Calculated properties

Compound & System & Method & Remark & Mixing enthalpy ΔH$_{mix}$ with respect to CdPO$_{3}$ and CdAsO$_{3}$ in the same 2D structure [meV atom⁻¹] \\
\hline
Cd$_{2}$AsPO$_{6}$ & 2D sheet & PET-OMat-S+D3(BJ) (machine-learned potential) & doubtful: the cell and its end members may not have kept one structure & 2.913 \\